DFT results

Calculations on an O vacancy in amorphous InGaZnO4 (168-atom sample no. 5) with HSE06 (relaxed in HSE06) (remark: a learned potential made the glass; not checked against measurements; corrected for the glass's own relaxation) yield a macroscopic migration barrier, highest saddle on the easiest long-range path minus deepest-site energy, q = +2 of 1.23 eV.